Calculated properties

HI adsorbed on Ru(0001) precovered with 1.9 (MeCp) per nm² (1.59 nm² cell) was studied in r2SCAN+rVV10//rev-vdW-DF2 (remark: the same calculation in rev-vdW-DF2 missed its lab check on clean surfaces), where its binding energy to the surface (negative if bound) equals -0.90 eV.
AlH(CH3)2 on Al/Sc-terminated Al3Sc(111) + 2.5 Me-amd/nm² precoverage (2.03 nm² cell, Me-amd: N,N'-dimethylacetamidinate) was studied in r2SCAN+rVV10//rev-vdW-DF2 (remark: the same calculation in rev-vdW-DF2 missed its lab check on clean surfaces), where its binding energy to the surface (negative if bound) equals -1.90 eV.
Within ωB97M-V//r2SCAN+rVV10, SiMe3(NHSiMe3) adsorbed on GaN(0001), with NH2 on three in four of the top Ga atoms and NH3 on the rest (coverage 0.95 per nm², intact) (remark: not checked against measurements; the slab has an unscreened polarization field) is found to have a ΔE_ads (negative means binding) of -0.66 eV.
Within r2SCAN+rVV10//rev-vdW-DF2, CF3CHO adsorbed on Ir(100) (remark: the same calculation in rev-vdW-DF2 missed its lab check) is found to have a binding energy to the surface (negative if bound) of -1.83 eV and a ΔE_form (ref. H2O(g), CH4(g), HF(g), H2(g)) of 3.34 eV.
Mo(N(CH3)2)4 adsorbed on Si-terminated tetragonal MoSi2(112) precovered with 4.8 H per nm² (1.65 nm² cell) was studied in RPBE//rev-vdW-DF2 (remark: the same calculation in rev-vdW-DF2 missed its lab check on clean surfaces), where its binding energy to the surface (negative if bound) equals -0.10 eV.
N2H4 adsorbed at the hydroxylated (111) facet of bixbyite-structured In2O3 bearing 3.4 bridging OH groups per nm² (coverage 0.56 per nm², intact) was studied in r2SCAN+rVV10 (remark: not checked against measurements), where its ΔE_ads (negative means binding) equals -1.46 eV.
Within RPBE//rev-vdW-DF2, SiH3CH3 adsorbed on the F-precovered Si-terminated C54-TiSi2(111) surface (15.4 F/nm²) (1.36 nm² cell) (remark: the same calculation in rev-vdW-DF2 missed its lab check on clean surfaces; the surface itself rearranges; the layer rearranges into a lower form than its reference; the layer has a lower arrangement that the search missed; may include a further rebuilding of the surface) is found to have a binding energy to the surface (negative if bound) of 0.11 eV.
Within rev-vdW-DF2, adsorbed Al(N(CH3)2)2F on the Al–Ru-terminated (110) surface of RuAl (remark: this method missed its lab check) is found to have a binding energy to the surface (negative if bound) of -2.89 eV and a ΔE_form, energy zero set by solid Al and CH4, NH3, HF and H2 gases of -0.91 eV.
Within r2SCAN+rVV10//rev-vdW-DF2, adsorbed HI on Mo(110) with preadsorbed I at 5.3 atoms/nm² (1.12 nm² cell) (remark: the same calculation in rev-vdW-DF2 missed its lab check on clean surfaces) is found to have a binding energy to the surface (negative if bound) of -0.64 eV.
SiH4 adsorbed on Si-terminated TaSi2(10-12) precovered with 7.9 Br per nm² (1.53 nm² cell) was studied in RPBE//rev-vdW-DF2 (remark: the same calculation in rev-vdW-DF2 missed its lab check on clean surfaces; the surface itself rearranges; it may split as it lands; the layer has a lower arrangement that the search missed; may include a further rebuilding of the surface), where its binding energy to the surface (negative if bound) equals 0.11 eV.
Rh(C2H4)2(acac) adsorbed on Rh(111) precovered with 15.9 Zn per nm² (1.57 nm² cell, acac: acetylacetonate) was studied in rev-vdW-DF2 (remark: this method missed its lab check on clean surfaces), where its binding energy to the surface (negative if bound) equals -0.80 eV.
Within HSE06-D3//r2SCAN+rVV10, WCl5 adsorbed on H-terminated Si(110), with one H on each top Si atom (coverage 0.80 per nm², intact) (remark: not checked against measurements) is found to have a ΔE_ads (negative means binding) of -0.67 eV.
Within optB88-vdW//rev-vdW-DF2, surface-bound PF3 on aluminum-terminated Ni2Al3(10-11) (remark: the same calculation in rev-vdW-DF2 missed its lab check; an adsorbate has partly split; some starts fell apart, so it may be short-lived) is found to have a binding energy to the surface (negative if bound) of -1.91 eV and an E_form (ref. HF(g), PH3(g), H2(g)) of -3.45 eV.
CF2 adsorption on clean P4_2/mnm GeO2(110) (coverage 0.93 per nm², intact) was studied in rev-vdW-DF2//r2SCAN+rVV10 (remark: not checked against measurements; depends on the slab's thickness), where its ΔE_ads (negative means binding) equals -2.02 eV.
Within RPBE//rev-vdW-DF2, SiClF3 adsorbed on Si-terminated HfSi(210) (axes b < c < a) (remark: the same calculation in rev-vdW-DF2 missed its lab check) is found to have a binding energy to the surface (negative if bound) of 0.11 eV and a ΔE_form (ref. HF(g), SiH4(g), HCl(g), H2(g)) of -4.05 eV.
SiCl4 on Ni/Si-terminated NiSi(111) with 1.3 iPr-amd nm⁻² preadsorbed (1.54 nm² cell, iPr-amd: N,N'-diisopropylacetamidinate) was studied in RPBE//rev-vdW-DF2 (remark: the same calculation in rev-vdW-DF2 missed its lab check on clean surfaces), where its binding energy to the surface (negative if bound) equals 0.16 eV.
ZnEt2 adsorbed on Pt(111), with a quarter layer of O in fcc hollows (2×2) (coverage 0.94 per nm², intact) was studied in vdW-DF2 (remark: not checked against measurements; at best metastable, as a reacted form is lower in r2SCAN+rVV10), where its ΔE_ads (negative means binding) equals -0.71 eV.
HCl adsorbed on Ni-terminated δ-Ni2Si(100) (axes b < a < c) precovered with 15.3 Si per nm² (1.05 nm² cell) was studied in rev-vdW-DF2 (remark: this method missed its lab check on clean surfaces), where its binding energy to the surface (negative if bound) equals -0.36 eV.
SiMe3(NMe2) adsorbed on α-quartz SiO2(10-10) with 7.6 vicinal silanols per nm² (coverage 0.76 per nm², intact) was studied in r2SCAN+rVV10 (remark: this method missed its lab check; at best metastable, as a reacted form is lower in r2SCAN+rVV10), where its ΔE_ads (negative means binding) equals -0.95 eV.
Within RPBE//rev-vdW-DF2, Si2Cl6 adsorbate on the Si-terminated (111) surface of CoSi2 precovered with 3.4 C₅H₅ per nm² (1.49 nm² cell) (remark: the same calculation in rev-vdW-DF2 missed its lab check on clean surfaces; the search may have missed a lower arrangement of the layer) is found to have a binding energy to the surface (negative if bound) of 0.58 eV.
Within optB88-vdW//rev-vdW-DF2, atomic I coadsorbed with a pre-existing C adlayer (9.3 atoms nm⁻²) on Al-terminated Al3Ta(110) (1.4 nm² cell) (remark: the same calculation in rev-vdW-DF2 missed its lab check on clean surfaces; the surface itself rearranges; the layer has a lower arrangement that the search missed; the search may have missed a lower arrangement of the layer; may include a further rebuilding of the surface) is found to have a binding energy to the surface (negative if bound) of -3.64 eV.
AlCl2I adsorbed on Al/Cu-terminated η2-CuAl(001) (axes b < c < a) was studied in rev-vdW-DF2 (remark: this method missed its lab check), where its binding energy to the surface (negative if bound) equals -2.30 eV and its E_f (vs. Al(s), HCl(g), HI(g), H2(g)) equals -5.20 eV.
Within HSE06-D3//r2SCAN+rVV10, CO2 on clean In0.5Ga0.5As(110) (coverage 0.69 per nm², intact) (remark: the same calculation in r2SCAN+rVV10 missed its lab check; the alloy is an ordered stand-in) is found to have a ΔE_ads (negative means binding) of -0.35 eV.
HCl adsorbate on gamma-TiAl(110) (Al termination) precovered with Cl at 11.0 nm⁻² (1.37 nm² cell) was studied in r2SCAN+rVV10//rev-vdW-DF2 (remark: the same calculation in rev-vdW-DF2 missed its lab check on clean surfaces; the surface itself rearranges; the layer rearranges into a lower form than its reference; may include a further rebuilding of the surface; the layer is metastable; the slab's lower magnetic state isn't used), where its binding energy to the surface (negative if bound) equals -0.19 eV and its change in adsorption energy relative to the clean surface (positive = weaker binding) equals 0.05 eV.
Within RPBE//rev-vdW-DF2, C2H2 adsorbed on Ru/Si-terminated CsCl-type RuSi(110) precovered with 14.4 Si per nm² (0.97 nm² cell) (remark: the same calculation in rev-vdW-DF2 missed its lab check on clean surfaces; the surface itself rearranges; an adsorbed state may be short-lived) is found to have a binding energy to the surface (negative if bound) of -1.69 eV and a change in adsorption energy relative to the clean surface (positive = weaker binding) of -0.57 eV.
Rh(CH2CHCH2)(CO)2 adsorbed on Si-terminated MnP-type RhSi(011) (axes b < a < c) precovered with 7.6 CH3 per nm² (1.58 nm² cell) was studied in rev-vdW-DF2 (remark: this method missed its lab check on clean surfaces; the layer rearranges into a higher form than its reference, and a lower one may exist; the search may have missed a lower arrangement of the layer), where its binding energy to the surface (negative if bound) equals -0.79 eV and its change in adsorption energy relative to the clean surface (positive = weaker binding) equals 2.03 eV.
Cl2 adsorbed on bare rutile SnO2(110) (coverage 0.78 per nm², intact) was studied in ωB97M-V//r2SCAN+rVV10 (remark: not checked against measurements; depends on the slab's thickness; at best metastable, as a reacted form is lower in r2SCAN+rVV10), where its ΔE_ads (negative means binding) equals -0.63 eV.
Within r2SCAN+rVV10, N2H4 adsorbed on Ge(100)-(2×1), with one OH and one H on each dimer, and every OH on the same side of the row (coverage 0.78 per nm², intact) (remark: not checked against measurements) is found to have a ΔE_ads (negative means binding) of -0.85 eV.
cyclo[CH2CH2CH2CH2CH2] adsorbed on Al-terminated D023-ZrAl3(110) was studied in optB88-vdW//rev-vdW-DF2 (remark: the same calculation in rev-vdW-DF2 missed its lab check), where its binding energy to the surface (negative if bound) equals -0.48 eV and its energy of formation from CH4(g) and H2(g) equals 3.00 eV.
aniline adsorbed on hydroxylated MgO(111), with 13.1 bridging OH per nm² (coverage 1.09 per nm², intact) was studied in r2SCAN+rVV10 (remark: not checked against measurements), where its ΔE_ads (negative means binding) equals -0.61 eV.
Within r2SCAN+rVV10//rev-vdW-DF2, Ti(N(CH3)2)2Cl2 adsorbed on Al-terminated Al3Ti(110) precovered with 8.6 Cl per nm² (1.4 nm² cell) (remark: the same calculation in rev-vdW-DF2 missed its lab check on clean surfaces; the surface itself rearranges; may include a further rebuilding of the surface; the layer is metastable) is found to have a binding energy to the surface (negative if bound) of -0.68 eV.
Within rev-vdW-DF2, atomic F adsorbed on Si-terminated Mo3Si(110) precovered with 17.7 F per nm² (1.35 nm² cell) (remark: this method missed its lab check on clean surfaces; the surface itself rearranges; the layer rearranges into a higher form than its reference, and a lower one may exist) is found to have a binding energy to the surface (negative if bound) of -3.80 eV and a change in adsorption energy relative to the clean surface (positive = weaker binding) of 1.30 eV.